When GdRh₄B₄ [P4₂/nmc, tetragonal] is calculated with r²SCAN, the enthalpy of formation is -0.62 eV atom⁻¹.
We ran r2SCAN+U on MnGeO₄ [I4₁md, tetragonal] and found that its enthalpy of formation is -1.88 eV atom⁻¹.
We ran r2SCAN+rVV10 on Ba₇In₃O₂ [I4/mmm, tetragonal] and found that its enthalpy of formation is -1.23 eV atom⁻¹.
We ran r2SCAN+rVV10 on Ag₃SnTe₄ [I4̄2m, tetragonal] and found that its enthalpy of formation is -0.09 eV atom⁻¹.